transition-state theory on optB88-vdW//r²SCAN+rVV10 run on clean Ru(0001) surface, reaction [C2H3O2]* + Hf(OtBu)4 → OtBu* + [C2H3O2]Hf(OtBu)3* (Hf(OtBu)4 = tetrakis(tert-butoxo)hafnium) at a full inhibitor layer of acetic acid (bound by AcOH → C2H3O2* + ½ H2; 7.6 per nm²), supercell area 1.57 nm², p_gas = 10 Pa (remark: not checked against measurements; a surface atom is drawn up, over an unknown barrier; from a constrained structure, not a true saddle; its electronic state is in doubt; the final products' energy is unknown; with estimated vibrations) finished: log10 of the net rate per site in s⁻¹, ignoring competing reactions (150 °C) = -73.0, log10 of the net rate per site in s⁻¹, ignoring competing reactions (250 °C) = -60.1, log10 of the net rate per site in s⁻¹, ignoring competing reactions (350 °C) = -51.2
CCSD(T)//PBE0-D3(BJ) run on gas-phase reaction RuI → Ru + I (remark: not checked against measurements; spin-orbit coupling is treated only roughly; the program warned about an electronic state) finished: bond dissociation enthalpy at 298 K = 248.7 kJ/mol